ordered In0.75Al0.25N (Cm) was studied in PBE0@PBE, where its calculated energy gap equals 1.97 eV.

Within PBE+D3(BJ), MgCd2ZnO4 (P3m1) is found to have a calculated minimum direct energy gap of 0.407 eV.

ferroelectric sodium nitrite (uniaxially strained by +1.6% along [010], zero transverse strain) was studied in CHGNet 0.3.0 (machine-learned potential) (remark: doubtful: it relaxed to a cell whose proportions differ from the given one's by over 8%), where its strain-induced change in total energy equals 0.718 meV atom⁻¹ and its uniaxial stress (tension positive) equals 0.948 GPa.

ordered PbS0.5Se0.5 (R-3m) was studied in MACE-MPA-0 (machine-learned potential), where its lowest q = 0 optical phonon frequency ν_opt (minus sign if imaginary) equals 37.57 cm⁻¹.